First-principles data

With DFT-HSE06, we obtain for La3CuSnSe7 (P63, hexagonal) (-4.5% uniaxial strain along [11-20]) a computed band-gap energy of 2.03 eV. With DFT-PBEsol, we obtain for Ti4SnC2Se (P-6m2) (on the lattice of Zr4SnC2Se) (remark: doubtful) a phonon-limited electrical resistivity ρ_c at 300 K of 184.4 micro-ohm cm. With DFT-HSE06, we obtain for Ag2Au2SnPbO4 (C2) a mean atomic volume of 17.8 Å³/atom. With r²SCAN+rVV10, we obtain for CoCuAl2 (Cmme, orthorhombic) a DOS near E_F (about ±0.2 eV) of 0.105 states/eV per atom. Calculations on MgSc2O4 (Cmce) with optB88-vdW (remark: doubtful: it includes the strain energy of another functional's geometry) yield a ΔE_f of -3.45 eV per atom. Calculations on Sr3As2 (P-3m1) with PBEsol on HSE06 bands + spin-orbit coupling yield a direction-averaged μ_e at 300 K of 62.77 cm² V⁻¹ s⁻¹, a basal-plane electron mobility at 300 K of 62.01 cm² V⁻¹ s⁻¹, a c-axis electron mobility μ_n (300 K) of 64.28 cm² V⁻¹ s⁻¹, an isotropically averaged hole mobility (T = 300 K) of 56.22 cm² V⁻¹ s⁻¹, a basal-plane hole mobility at 300 K of 25.61 cm² V⁻¹ s⁻¹ and a c-axis μ_p at 300 K of 117.4 cm² V⁻¹ s⁻¹. With DFT-r2SCAN, we obtain for K5AuI4 (C2/m, monoclinic) a mass density of 3.462 g cm⁻³, a mean nearest-neighbor separation of 3.472 Å, an a of 16.45 Å, a lattice parameter b of 4.963 Å, a c of 12.15 Å and a lattice angle β of the conventional cell of 119.5 degrees. With GW (G0W0@r²SCAN), we obtain for CdSnS2 (C2/m, monoclinic) (-1.2% biaxial strain in the (001) plane) a computed band-gap energy of 0.34 eV. With GAM, we obtain for La2P (I41/amd) a single-crystal elastic constant C33 of 50.05 GPa, a single-crystal elastic constant C44 of 17.92 GPa, a VRH Poisson's ratio of 0.248, a polycrystalline longitudinal elastic wave velocity v_l of 3.641 km/s, a polycrystalline shear wave velocity of 2.107 km/s and a Debye characteristic temperature from elastic data of 213.5 K. Calculations on Mg2GeO4 (Imma) with DFT-r2SCAN (remark: doubtful) yield a m_h* (harmonic average over directions) of 2.453 mₑ. With DFT-PBEsol, we obtain for Nb3TiMo4 (P4/mmm, tetragonal) a mean atomic volume of 16.1 Å³/atom. With PET-OMAD-S (machine-learned potential), we obtain for Pd2AuZn3 (P4/mmm) (+1.5% biaxial strain in the (001) plane) (remark: without LO-TO splitting) an ω_max(Γ) of 199 1/cm. Calculations on Ti4InC2As (P-6m2, hexagonal) with PET-OMAD-S (machine-learned potential) yield a single-crystal elastic constant C44 of 102.9 GPa, a VRH Poisson's ratio of 0.242, a polycrystalline longitudinal elastic wave velocity v_l of 6.556 km/s, a polycrystalline shear wave velocity of 3.822 km/s and a Debye characteristic temperature from elastic data of 526.3 K. Calculations on Al4BAs3Sb2 (R3m) with DFT-PBEsol yield a Hill shear modulus of 31.62 GPa, a Young's modulus (Voigt–Reuss–Hill average) of 81.78 GPa, a single-crystal elastic constant C11 of 102.9 GPa, a single-crystal elastic constant C12 of 46.21 GPa, a single-crystal elastic constant C13 of 37.81 GPa and a single-crystal elastic constant C33 of 147.7 GPa. With DFT-PBEsol, we obtain for Hf2CS (R3m) a ρλ figure of merit for c-axis transport of 127.0 10⁻¹⁶ Ω m², a VRH Poisson's ratio of 0.208, a polycrystalline longitudinal elastic wave velocity v_l of 5.699 km/s, a polycrystalline shear wave velocity of 3.459 km/s and a Debye characteristic temperature from elastic data of 467.1 K. With DFT-HSE06, we obtain for In3AlAs3Sb (Pmm2) (at 1.5 GPa) a maximum distance from As to its first-shell neighbors of 2.651 Å and a (V − V_0)/V_0 of -2.446 %. Calculations on Mg2CuInSe4 (I-42m) with DFT-r2SCAN yield a mass density of 4.430 g cm⁻³, a mean nearest-neighbor separation of 2.496 Å, an a of 5.891 Å, a c of 11.72 Å and a mean distance d_avg of the 4 nearest atoms from the In site of 2.611 Å. With DFT-PBEsol, we obtain for CdAuSn (F-43m, cubic) (on the lattice of AgAuSn) a ρ(300 K) of 7.3 micro-ohm cm. Calculations on PdO2F2 (P-1, triclinic) with DFT-HSE06 yield a computed band-gap energy of 2.15 eV. Calculations on YRu6P4 (P-6m2, hexagonal) with DFT-r2SCAN yield a mass density of 8.876 g cm⁻³, a mean nearest-neighbor separation of 2.412 Å, an a of 6.902 Å, a c of 3.715 Å and a mean distance d_avg of the 12 nearest atoms from the Y site of 2.974 Å. Calculations on GaAl5As5Sb (P3m1, trigonal) with PET-OMat-S (machine-learned potential) yield a lowest zone-center optical phonon frequency (negative if imaginary) of 40.68 1/cm, an average κ_L at 300 K of 24.17 W m⁻¹ K⁻¹, a lattice thermal conductivity κ_⊥ (normal to c) at 300 K of 28.63 W m⁻¹ K⁻¹, a lattice thermal conductivity κ_L along c at 300 K of 15.24 W m⁻¹ K⁻¹ and a mean phonon thermal conductivity κ_ph at 300 K, excluding phonon-isotope scattering of 24.35 W m⁻¹ K⁻¹. Calculations on Mg2CuInS4 (I-42m) with DFT (LDA) (remark: doubtful) yield an ε_∞ (isotropic average) of 6.402 and a direction-averaged n(0) of 2.530. Calculations on CdHgZn2S4 (Cm, monoclinic) (-1.5% uniaxial strain along [010]) with DFT-PBEsol yield a computed direct gap E_g,dir of 0.869 eV. With DFT-r2SCAN, we obtain for Mg3RhCu2 (P-3m1) a phonon-limited basal-plane resistivity at 300 K of 7.497 micro-ohm cm, a phonon-limited electrical resistivity ρ_c at 300 K of 7.060 micro-ohm cm, a λ_ep of 0.285 and an electron mean free path at 300 K of 13.14 nm.